HSE06 gives monoclinic Pb3(PO4)2 a calculated minimum direct band gap of 4.98 eV.
HSE (33% exact exchange) defect energies in mass action predicts that SnS:K (N_K = 10^18.8 cm⁻³, T_growth = 300 °C, anion share = 0.7) has a log10 of the p-type carrier density in 1/cm³ of 18.80, a log₁₀(compensating charge density/cm⁻³) of 14.3, a common logarithm of the solubility per cubic centimeter of 17.74 and a chemical potential excess over saturation of 0.221 eV.
r²SCAN predicts that SrCuSb (space group P63/mmc) has a calculated minimum direct band gap of 0.78 eV.
r²SCAN gives CsLi2F3 (space group Cmc21) a calculated minimum direct band gap of 8.07 eV.
HSE (33% exact exchange) defect energies in mass action gives zinc-doped GaSb with a dopant concentration of 10^19.8 cm⁻³, annealed at 400 °C after growth at 700 °C, an anion share of 1 and a hydrogen partial pressure of 10^−1 bar a log10 of the p-type carrier density in 1/cm³ of 19.80, a common logarithm of the solubility per cubic centimeter of 20.75 and a chemical potential excess over saturation of -0.445 eV.
r²SCAN gives PrNiH3(1 1 0) surface (space group Cmcm) (nonmagnetic calculation) a surface energy γ of 1.15 J/m2.
HSE06 gives delafossite AgCoO2 (space group R-3m) a calculated minimum direct band gap of 3.51 eV.
PBEsol predicts that 10 µm of 3C-GaN, doped to 8e15 cm⁻³ has a formation energy relative to the binaries of 6.5 meV/atom.